| Formula | System | Theory | Remark | Harmonic O-H stretch wavenumber [cm-1] | O-H bond length [Å] | Bader charge of H [e] |
|---|---|---|---|---|---|---|
| H_int in a-InGaSnZnO, In:Ga:Sn:Zn = 2:1:1:2 | q = -1, hydroxyl, d(O–Sn) = 2.08 Å, d(O–Zn) = 2.08 Å, d(O–In) = 2.43 Å, d(H···O) = 1.58 Å to the next O | r2SCAN | a learned potential made the glass; this method's wavenumbers just missed their lab check | 2689 | 1.017 | 0.61 |